{"formula": "elementary step ZrF4* → ZrF3* + F* on the Si-terminated ZrSi2(021) surface, axes c < a < b", "xc": "optB88-vdW//rev-vdW-DF2", "remark": "this method puts whole depositions too far uphill", "reaction energy for separately adsorbed reactants and products [eV]": -0.13}
{"formula": "reaction Sc(Me-amd)3* → Sc(CH3NC(CH3)NCH2)(Me-amd)2* + H* on Al/Sc-terminated Al3Sc(111) precovered with 15.3 Al per nm²", "case": "2.03 nm² cell, Me-amd: N,N'-dimethylacetamidinate", "xc": "rev-vdW-DF2", "remark": "this method missed its lab check on clean surfaces' barriers; the surface itself rearranges; the layer rearranges into a higher form than its reference, and a lower one may exist; it binds differently on the clean surface", "difference in gas-referenced transition-state energy between the covered and clean surfaces (covered − clean) [eV]": 0.20}
{"formula": "amorphous Si2N2O with 1.7 NH2, 3.4 OH and 3.4 NH per nm²", "case": "etch step (*NH)(*O)SiF2 + HF(g) + HF(g) → (*O)SiF3···*NH2 + HF(g) (HF adding across the Si-N back bond, with a second HF as the proton's relay; once the site has reacted with 1 HF), at the Si that starts bonded to F at 1.58, F at 1.60, O at 1.62 and N at 1.68 Å, 1.18 nm² cell", "xc": "transition-state theory on rev-vdW-DF2//r²SCAN+rVV10", "remark": "r2SCAN+rVV10 missed its lab check on barriers; a higher saddle may lie on the way; a proton is already shared or passed in the adsorbed state; its edge-sharing tetrahedra may be unusually reactive; one patch of a glass that a learned potential made; one site of one small amorphous model; the surface is metastable, as it has a lower form", "log10 k (k in s⁻¹, reaction from the adsorbed state, 25 °C)": -9.4, "log10 k (k in s⁻¹, reaction from the adsorbed state, 250 °C)": -0.2, "log10 k (k in s⁻¹, reaction from the adsorbed state, 600 °C)": 4.7}
{"formula": "clean Mo(110) surface after addition of 1.2 N/nm²", "case": "recoil ejection of N from the surface, primary knock-on atom N in the topmost position, 4 N–Mo bonds to the slab, directed along the normal toward vacuum, 0.84 nm² cell, 0 K", "xc": "r²SCAN+rVV10 on r²SCAN geometries", "remark": "the same calculation in r2SCAN missed its lab check on differences between elements' cohesive energies", "unrelaxed removal energy of neutral N (all atoms fixed) [eV]": 6.70}
{"formula": "O vacancy near the amorphous ZrO2/amorphous Al2O3 interface", "case": "1.9 Å into the amorphous Al2O3 from interface 1, total charge +2, reaction: H in the O vacancy + H on a nearby anion → the vacancy + H2", "xc": "HSE06", "remark": "one path at one site in one model; an end point may not be fully relaxed; the reactants have a lower arrangement; the products have a lower arrangement; not checked against measurements", "ΔE_rxn [eV]": 0.13}
{"formula": "clean NiSi(010) (Pnma setting, b the shortest axis)", "case": "S atom (bonded to H and C, and to Ni of the surface) of intact adsorbed BuSH, surface coverage 0.89 nm⁻²", "xc": "r²SCAN+rVV10", "remark": "the thin slab distorts; the surface is metastable, as it has a lower form; at best metastable, as a reacted form is lower", "sulfur–hydrogen bond length [angstrom]": 1.35, "sulfur–carbon bond length [angstrom]": 1.83, "S–Ni bond length to the surface [angstrom]": 2.25, "height along the surface normal, measured from the adsorbate-free slab's topmost heavy atom [angstrom]": 2.5}
{"formula": "reaction Al(CH3CH(CH2)CH3)3* → Al(CH3CH(CH2)CH3)2* + CH3CH(CH2)CH3* on Al-terminated RuAl(100) precovered with 1.9 Me-amd per nm²", "case": "1.61 nm² cell, Me-amd: N,N'-dimethylacetamidinate", "xc": "harmonic transition-state theory on optB88-vdW//rev-vdW-DF2", "remark": "the same calculation in rev-vdW-DF2 missed its lab check on clean surfaces' barriers; the barrier may be far too high, as the path may not begin at the reactant's lowest pose; the saddle has no imaginary mode on a rigid slab; any barrier to entering the layer is left out; may be too fast, as any rise to the separated fragments isn't counted", "log10(reaction probability per collision from the gas) at 300 °C, site blocking by the layer ignored": 0.0}
{"formula": "amorphous Ga-Zn oxide (Ga:Zn = 5:1)", "case": "O atom (neighbours Ga at 1.84 Å (which has 4 O), Ga at 1.98 Å (5 O), Ga at 2.00 Å (5 O)), defect-free, quenched sample 5, 1 eV broadening, energy scale calibrated to ZnO's measured peak", "xc": "r²SCAN with a full core hole", "remark": "such values missed their lab check; a learned potential made the glass", "O K-edge absorption onset at a cross section of 0.25 Mb [eV]": 532.49, "E_centroid (O K-edge XAS, 528–548 eV) [eV]": 538.71, "X-ray absorption peak energy E_p (O K edge, 1st of 2 peaks) [eV]": 534.1, "position of the 2nd of 2 oxygen K-edge absorption peaks [eV]": 542.1}
{"formula": "amorphous In-Ga-O with In:Ga = 1:5", "case": "Ga atom (bonded to 5 O; 3.30 Å from the defect) at an O vacancy (charge +2; the missing O was bonded to 3 Ga; nearest metals Ga at 1.8 Å, Ga at 1.9 Å, Ga at 3.3 Å, Ga at 3.5 Å and Ga at 3.6 Å)", "xc": "r2SCAN", "remark": "not checked against measurements; a learned potential made the glass; includes a lasting rearrangement of the glass; without the cell's charged background, about 0.2 eV higher per unit of positive charge; with the core hole its sign may differ", "initial-state Ga 1s binding energy relative to the average for gallium in the defect-free film [eV]": 0.05, "change in the atom's initial-state Ga 1s binding energy on introducing the defect [eV]": -0.16}
{"formula": "clean silver (111) surface", "case": "ordered monolayer of the phosphonic acid C18H39O3P (R-PO(OH)2 → RPO3* + H2, R = octadecyl), molecular coverage 3.47 nm⁻², 1 per periodic cell", "xc": "rev-vdW-DF2", "remark": "this kind of calculation missed its lab check; such changes were mostly too negative", "work function change upon coating [eV]": 0.10}
{"formula": "prereaction complex for gas-phase formation of Si(OH)4 and CH4 from Si(CH3)(OH)3 and H2O by protonolysis", "case": "spin singlet", "xc": "ωB97X-D3(BJ)", "r_H–C (bond formed during the reaction) [angstrom]": 4.39, "MBO of the H–C bond that forms in the reaction": 0.00}
{"formula": "monoclinic HfO2", "sg": "P21/c", "case": "In on Hf's site next to In on Hf's site, charge -1, spin 1/2, about C1 symmetry, nucleus: O with 3 Hf at 2.04 to 2.15 Å, 2.74 Å from the atom with the most spin", "xc": "DD-PBE0 on HSE06 geometries", "remark": "this charge is never the stable one", "¹⁷O isotropic hyperfine coupling constant [MHz]": -9.43, "¹⁷O dipolar hyperfine coupling T (A∥ = a_iso + 2T) [MHz]": -9.40, "eQV_zz/h at the ¹⁷O nucleus [MHz]": -1.24, "N↑ − N↓ in the atom's Voronoi cell [electrons]": 0.053}
{"formula": "ordered Hf0.5Zr0.5O2", "sg": "Pc", "case": "nitrogen on the oxygen site next to nitrogen on the oxygen site, chemically ordered alloy, most stable configuration at every charge state", "xc": "DD-r²SCAN", "remark": "the supercell may bias an open shell's anisotropy; not checked against measurements", "strain derivative of the defect formation energy, dE_f/dε, for biaxial tension in the (001) plane, q = +1, E_F at the VBM [meV/%]": -60, "dE_f/dε (uniaxial stress ∥ [100], tensile ε > 0, q = +1, E_F = E_VBM) [meV/%]": 21}
{"formula": "the aqueous cleavage of the Ti-O bond of Ti(OH)3-OTi(OH)3 (a cluster model of TiO2) by OH⁻", "case": "2 further explicit waters, etchant at 1 mol/L, hydrolysis", "xc": "r²SCAN-D4/SMD//B3LYP-D4", "remark": "this method missed its lab check; the metal has fewer neighbors than in many solids, so may react far more easily than its film; the metal may hold too few waters; ωB97M-V's barriers on metals are below measured ones; forms with a further bridge, which can be much lower, were left out", "overall free-energy barrier ΔG‡ (25 °C, largest climb from the reactants or any earlier minimum) [kJ/mol]": 44.1, "decadic logarithm of the Eyring–Polanyi rate per bond in s⁻¹ at 25 °C with etchant at 1 mol dm⁻³": 5.1}
{"formula": "h-BN", "sg": "P63/mmc", "case": "aluminum on the boron site next to carbon on the boron site, at the measured lattice, charge 0, spin 1/2, about C1 symmetry, nucleus: B with 3 N at 1.41 to 1.49 Å, 2.58 Å from the atom with the most spin", "xc": "HSE06", "¹¹B quadrupolar coupling constant C_Q [MHz]": 3.39, "EFG asymmetry parameter η": 0.20, "N↑ − N↓ in the atom's Voronoi cell [electrons]": 0.041, "site-projected net spin of s character (PAW sphere) [electrons]": 0.002, "p-orbital spin population in the atom's PAW sphere [electrons]": 0.022}
{"formula": "α-cristobalite SiO2(101) with 4.9 single silanols per nm²", "case": "band of the O-H stretch of hydrogen-bonded OH bonded to Si (one mode per cell) at the reacting site before the step O-HfCl3* + glycol → O-HfCl2(OCH2CH2OH)* + HCl (earlier: HfCl4 binds at O-H and loses Cl as HCl), 1.6 nm² cell", "xc": "PBEsol", "bond length averaged over the stretching bonds [angstrom]": 0.985}
{"formula": "a shorted capacitor of polar (Pca21) Hf0.5Zr0.5O2 (001) between Mo(110) electrodes", "case": "8 cation planes thick, ordered alloy, bcc Mo strained to fit the film, abrupt single-domain model, polarization counted from cubic fluorite, with W in place of the metal of the electrode's first plane at its top interface, polarized away from the top interface, planes counted from the interface that the polarization points away from", "xc": "r²SCAN+rVV10", "remark": "not checked against measurements", "Bader charge averaged over the cations in cation plane 7 [e]": 2.66, "Bader charge averaged over the cations in cation plane 8 [e]": 2.27}
{"formula": "amorphous indium gallium zinc oxide with an atomic ratio of In:Ga:Zn = 1:3:6", "case": "O atom (of a hydroxyl; neighbours Zn at 1.96 Å (which has 4 O), Zn at 2.00 Å (4 O), Zn at 2.21 Å (4 O); H at 0.979 Å; 0.98 Å from the defect) at interstitial H (charge +1; as a hydroxyl; nearest metals Zn at 2.4 Å, Zn at 2.4 Å, Zn at 2.6 Å, Ga at 2.8 Å and Zn at 2.8 Å)", "xc": "r²SCAN ΔSCF", "remark": "a learned potential made the glass; includes a lasting rearrangement of the glass; without the cell's charged background, about 0.2 eV higher per unit of positive charge", "O 1s core-level shift (CLS) from the mean O binding energy in the pristine film [eV]": 1.82}
{"formula": "gaseous NiH(iPr-amd)", "case": "name: (N,N'-diisopropylacetamidinato)hydridonickel", "xc": "G0W0@ωB97X-D3(BJ)//ωB97X-D3(BJ)", "remark": "not checked against measurements", "binding energy of occupied level 1, counted from the highest, with levels of like energy grouped [eV]": 7.8, "binding energy of occupied level 2, counted from the highest, with levels of like energy grouped [eV]": 8.8, "binding energy of occupied level 3, counted from the highest, with levels of like energy grouped [eV]": 9.5, "binding energy of occupied level 4, counted from the highest, with levels of like energy grouped [eV]": 9.7, "binding energy of occupied level 5, counted from the highest, with levels of like energy grouped [eV]": 9.8, "binding energy of occupied level 6, counted from the highest, with levels of like energy grouped [eV]": 10.1}
{"formula": "baddeleyite (ZrO2)", "case": "aluminum on the zirconium site next to lanthanum on the zirconium site, charge -1, spin 1/2, about C1 symmetry, nucleus: La with 7 O at 2.24 to 2.52 Å, part of the defect, 2.5 Å from the atom with the most spin", "xc": "HSE06", "remark": "this charge is never the stable one; the isotropic part lacks core polarization", "A_iso(¹³⁹La) [MHz]": 78.2, "axial component T of the ¹³⁹La A-tensor (A∥ = a_iso + 2T) [MHz]": 19.4}
{"formula": "hydrogen interstitial in low-density a-InGaZnO4 with a density of 5.53 g cm⁻³", "case": "mean over samples, Fermi level at the conduction band minimum, against ½H2", "xc": "r2SCAN", "remark": "a learned potential made the glass; the activation energy is too high, to judge by measurements", "sum of the lowest formation energy and the long-range migration barrier, charge +1 [eV]": 0.14}
{"formula": "pseudomorphic zinc film two atomic layers thick on (100)-oriented copper", "xc": "PBEsol", "remark": "the added element's arrangement is assumed", "workfunction [eV]": 4.51}
{"formula": "bare α-Al2O3(0001)", "case": "reaction AlCl3* + THF(g) → AlCl3(THF)* at a top Al atom (originally bonded to 3 O), 1.37 nm² cell", "xc": "rev-vdW-DF2//r²SCAN+rVV10", "remark": "not checked against measurements; a state may be metastable", "reaction energy of the ligand's uptake [eV]": 1.38}
{"formula": "gas-phase dissociation SbCl2(OSiMe3) → SbCl2 + OSiMe3", "xc": "ωB97M-V//ωB97X-D3(BJ)", "remark": "not checked against measurements", "bond cleavage energy at 0 K [eV]": 3.83}
{"formula": "SiH2CH3 adsorbed at 2.9 CH2CHCH2 nm⁻² precoverage on the Ni-terminated δ-Ni2Si(100) surface (axes b<a<c)", "case": "simulation cell of 1.05 nm² in the surface plane", "xc": "rev-vdW-DF2", "remark": "this method missed its lab check on clean surfaces; the layer rearranges into a higher form than its reference, and a lower one may exist", "formation energy w.r.t. CH4(g) + SiH4(g) + H2(g) [eV]": -0.85, "weakening of adsorption relative to the clean surface (positive if weaker) [eV]": 0.90}
{"formula": "PdSi", "sg": "Pnma", "case": "free-standing 0.61 nm thick (001) film, 8 atomic layers, both faces Si-terminated and cut 0.73 Å above the next Pd layer, 300 K, current along [010]", "xc": "PBEsol + non-self-consistent spin-orbit coupling on rescaled r²SCAN geometries", "remark": "not checked against measurements", "ballistic conductance normalised to width [G₀/nm]": 5.72, "area-specific ballistic conductance G_bal/A [×10¹⁵ S/m²]": 0.726, "ballistic conductance per unit area normalised by its bulk value": 1.47, "conductivity ratio σ/σ_bulk assuming equal, constant relaxation times": 1.30}
{"formula": "amorphous indium gallium zinc oxide with an atomic ratio of In:Ga:Zn = 1:2:1", "case": "In atom (bonded to 5 O; 3.61 Å from the defect) at an O vacancy (charge +2; the missing O was bonded to 2 Ga and 1 Zn; nearest metals Ga at 2.5 Å, Zn at 2.7 Å, Ga at 2.7 Å, Ga at 2.9 Å and Ga at 3.1 Å)", "xc": "r2SCAN", "remark": "such values missed their lab check, which had only other elements; a learned potential made the glass", "¹¹⁵In quadrupolar coupling constant C_Q [MHz]": -105, "EFG asymmetry parameter η": 0.59}
{"formula": "reaction Rh(cod)(Cp)* → Rh(cod)* + (Cp)* on Rh(100)", "case": "cod: 1,5-cyclooctadiene", "xc": "harmonic transition-state theory on r²SCAN+rVV10//rev-vdW-DF2", "remark": "the same calculation in rev-vdW-DF2 missed its lab check on barriers; the path may rise further; only an estimate, as no saddle converged", "log10 of the forward rate coefficient in s⁻¹ at 200 °C": 4.8, "log10 of the forward rate coefficient in s⁻¹ at 300 °C": 6.1, "log10 of the forward rate coefficient in s⁻¹ at 400 °C": 7.0, "300 °C reverse rate constant per site at unit coverages, log10(k/s⁻¹)": -17.7, "log₁₀ of the surface reaction probability per collision from the gas phase at 300 °C": 0.0}
{"formula": "C", "sg": "Fd-3m", "case": "substitutional germanium impurity next to interstitial carbon, charge +1, C1 but nearly Cs symmetry, local vibrational mode: the 3rd highest of 3 found about its light atoms, mostly of atoms other than the defect's C", "xc": "r2SCAN", "modal kinetic energy fraction (one C at 1.30 Å from the defect C)": 0.46, "squared amplitude of the normalized mass-weighted eigenvector on a nearby C atom (larger value of 2 such atoms)": 0.28, "fractional contribution of a nearby carbon atom to the kinetic energy of the mode (lesser of 2 such contributions)": 0.19}
{"formula": "reaction CH* → C* + H* on Co/Si-terminated CoSi(100) precovered with 15.4 Si per nm²", "case": "simulation cell of 1.17 nm² in the surface plane", "xc": "harmonic transition-state theory on r²SCAN+rVV10//rev-vdW-DF2", "remark": "the same calculation in rev-vdW-DF2 missed its lab check on clean surfaces' barriers; the surface itself rearranges; the layer rearranges into a higher form than its reference, and a lower one may exist; the slab's lower magnetic state isn't used", "300 °C reverse rate constant per site at unit coverages, log10(k/s⁻¹)": 0.6}
{"formula": "zinc-blende GaP", "sg": "F-43m", "case": "O on P's site next to interstitial H, charge +1, spin 1/2, about Cs symmetry, nucleus: P with 4 Ga at 2.33 to 2.36 Å, 2.33 Å from the atom with the most spin, mean of 2 alike", "xc": "r²SCAN on HSE06 geometries", "remark": "this charge is never the stable one; the isotropic part lacks core polarization", "³¹P isotropic hyperfine interaction a_iso [MHz]": 56.6, "³¹P dipolar HFC A_dip (A∥ = A_iso + 2A_dip) [MHz]": 15.7}
{"formula": "anatase (TiO2)", "case": "vanadium on the titanium site, charge +2, spin 1/2, about C1 symmetry, nucleus: Ti with 6 O at 1.88 to 2.23 Å, 2.23 Å from the atom with the most spin", "xc": "DD-PBE0 on HSE06 geometries", "remark": "not checked against measurements; a lower, rearranged state exists; the sign means little, as η is near 1", "e²qQ/h of ⁴⁷Ti [MHz]": 23.1}